Calculated properties

beta-brass (CuZn) (Pm-3m), (110) slab, 12.5 Å film
functional: PBE
mean nearest-neighbour distance: 2.567 angstrom
extent of the slab's atomic coordinates along the surface normal: 10.82 angstrom
shortest interatomic distance d_min: 2.556 angstrom